O vacancy with added 2 H near the interface of SiO2 on the polar faces of 4H-SiC, 0.9 Å from interface 1 on the amorphous SiO2 side, Si-face (0001) 4H-SiC/SiO2 interface
functional: HISS
remark: one site in one model; shallow levels aren't counted; the passivant doesn't stay bonded at the defect
most stable defect charge state at the valence-band edge of 4H-SiC: 2 e
stable charge state for E_F at the 4H-SiC conduction band minimum: 0.00 e